First-principles data

compound, system, theory, remark, result
reaction Co(tmeda)Cl* → Co(tmeda)* + Cl* on Al/Co-terminated CoAl(110), tmeda: tetramethylethylenediamine, rev-vdW-DF2, this method puts whole depositions too far uphill, ΔE of reaction with adsorbates at infinite separation -0.73 eV
Ir(111) with a terrace O coverage of 3.9 nm⁻², "etch step *IrO2 + *O → IrO3(g) (the Ir is an adatom, and takes O from the terrace), 1.02 nm^2 surface supercell", RPBE//r2SCAN+rVV10, not checked against measurements, "energy of reaction to the adsorbed products, desorption energy not included 0.80 eV"